Simulation summary

crystal & symmetry & system & theory & result \\
\hline
(110)-oriented FeIr2Ni8 surface & #12 & thickness t = 6.8 Å & vdW-DF & density of states within about 0.2 eV of the Fermi energy 1.487 states/eV per atom; DOS spin polarization near EF -29.59 %; max. atomic spin moment ms 2.874 Bohr magnetons \\
(10-10)-oriented LiSnS2 surface & #166 & thickness t = 5.4 Å & WC & density of states within about 0.2 eV of the Fermi energy 0.126 states/eV per atom \\
HfZrGa2 & I-4m2 & (100) surface, 9.6 Å film & r2SCAN+rVV10 & density of states within about 0.2 eV of the Fermi energy 0.746 states/eV per atom \\
Sc4TiIr5 & P4/mmm & (110) surface, 8.7 Å film & hybrid DFT (HSE06) & density of states within about 0.2 eV of the Fermi energy 0.488 states/eV per atom \\